DFT results

formula & space group & system & method & remark & result \\
\hline
C40 tantalum digermanide & #181 & - & PBEsol & - & K$_0$ 166 GPa \\
Sr$_2$BiF$_2$ & #139 & neutral strontium vacancy, 25-atom cell & r2SCAN+D4+SOC & - & density of states within about 0.4 eV of the Fermi energy 0.222 states/eV per atom \\
CeNiAl$_3$Si & #8 & - & LDA & doubtful: it includes the strain energy of another functional's geometry & energy relative to the composition-weighted average of CeNiAl$_4$ and CeNiSi$_4$ in their Cmcm forms -24.78 meV atom⁻¹ \\
Mg$_3$CdZn$_2$O$_6$ & #21 & neutral cadmium on the zinc site, 24-atom cell & r2SCAN & - & theoretical largest energy gap near the Fermi level 1.949 eV; theoretical HOMO-LUMO gap 1.949 eV \\